{"formula": "CaInAlCl4F2", "sg": "C2", "xc": "optPBE-vdW", "energy of mixing from CaInAlF6 and CaInAlCl6 in the P312 structure [meV/atom]": -15.30}